Simulation summary

At the HSE level, double perovskite Ba₂HoO₆Ta shows a highest spin magnetic moment among all atomic sites of 3.936 μ_B.

At the r²SCAN level, a neutral S monovacancy (VS) (site 2 of 6) in trigonal S₆Se₄Sn₃Ti₂ (P3m1, #156) (45-atom cell) shows a highest spin magnetic moment among all atomic sites of 0.543 μ_B.

According to HSE, the (100) surface of PuOBr (P4/nmm) (10.1 Å film) has a highest spin magnetic moment among all atomic sites of 4.354 μ_B.

At the optB86b-vdW level, monoclinic Fe₂O₇P₂ (C2/m, #12) shows a highest spin magnetic moment among all atomic sites of 3.608 μ_B.

At the r²SCAN+D3(BJ) level, Ir substituting for Cu in CuC2N3 (Cmcm) (1 in 6) (remark: doubtful) shows a highest spin magnetic moment among all atomic sites of 0.915 μ_B.

According to r²SCAN, trigonal CoF₆Pt (P-31c, #163) has a highest spin magnetic moment among all atomic sites of 2.678 μ_B.

According to HSEsol, rhombohedral AuFeO₆Sr₂ (R-3, #148) (remark: not the ground state) has a highest spin magnetic moment among all atomic sites of 4.044 μ_B.

At the GGA-PBEsol level, DyVO4 (I41/amd) shows a highest spin magnetic moment among all atomic sites of 4.873 μ_B. Experiment gives it an ordered moment of 9 μB (for Dy, 1.85 K).

At the WC level, tetragonal Ag₂MnS₄Si (I-42m, #121) shows a highest spin magnetic moment among all atomic sites of 4.154 μ_B.

At the LDA level, TiMnGaC (P63mc) (remark: doubtful) shows a highest spin magnetic moment among all atomic sites of 1.283 μ_B.

According to HISS, tetragonal FeIn₂O₄ (I4₁/amd, #141) has a highest spin magnetic moment among all atomic sites of 3.552 μ_B.

At the r²SCAN level, triclinic B₂Co₂O₅ (P-1, #2) (remark: doubtful: the cell isn't fully relaxed) shows a highest spin magnetic moment among all atomic sites of 2.653 μ_B.